Calculated properties

| Formula | Symmetry | System | Functional | Result |
|---|---|---|---|---|
| GeSi2O6 | C222 | -1% uniaxial strain along [001] | r²SCAN | calculated band-gap energy 5.37 eV |
| CuPt-ordered AlAs2Ga | - | uniaxial ε_[0001] = -2.25%, ε_⊥ = 0 | GFN1-xTB (tight binding) | ΔE vs. the undeformed cell 4.157 meV/atom; uniaxial stress σ (positive in tension) -2.640 GPa |